Cr₃W₃Pt₂ in R32 was studied in GGA-PBEsol, where its electronic DOS in a window of about ±0.4 eV centered on the Fermi energy equals 1.040 states/eV per atom, its electron spin polarization in an energy window around E_F equals -9.95 %, its maximum site-projected spin moment equals 0.751 Bohr magnetons and its mixing energy relative to Cr₃Pt and W₃Pt in the Pm-3n structure equals -6.120 meV atom⁻¹.
Within HSE, boron-site nitrogen (N_B) in CrB₄ in Immm (1/24 substitution) is found to have an electronic DOS in a window of about ±0.4 eV centered on the Fermi energy of 0.075 states/eV per atom.